Calculated properties

## hexagonal Th<sub>2</sub>NiP<sub>2</sub> [P6<sub>3</sub>/mmc]
DFT-r2SCAN results
shear modulus: 70 GPa
Young's modulus: 178 GPa

## β′-MoO<sub>3</sub>
r²SCAN+U results
elongation of the equilibrium shape: 1.77
flatness of the equilibrium shape: 1.04
share of the equilibrium shape on its main form of face: 40 %
mean surface energy of the equilibrium shape: 0.35 J/m²
formation energy of a 5 nm particle: -1.856 eV per atom

## tetragonal Zr<sub>3</sub>As(110) [P4<sub>2</sub>/n]
the study of adsorption in HSE06+D4 (starting from r²SCAN's structures) results
adsorption energy of H by HSE06+D4: -1.15 eV
adsorption energy of N by HSE06+D4: -2.45 eV
adsorption energy of H less that of N by HSE06+D4: 1.30 eV

## VFeAs2(001) slab [Pbcn]
DFT-r2SCAN results
surface energy: 1.18 J/m2

## Ag24SbP7Se32 [Cm]
HSEsol results
magnetic moment: 0.00 μB/atom

## tetragonal ZrSiO<sub>4</sub> [I4<sub>1</sub>/amd], Ag interstitial
DFT-r2SCAN results
binding energy of one added Ag atom: -6.76 eV
volume that one added Ag atom takes up: 16.6 Å³
change of the cell's net moment with one Ag atom added: 1 μB

## rhombohedral Fe<sub>3</sub>CoAl(10-17) [R-3m]
DFT-r2SCAN results
surface energy: 2.49 J/m2

## Ca18Ga18TeSe17S27 [P3m1]
DFT-HSE06 results
theoretical band gap with spin-orbit coupling: 1.87 eV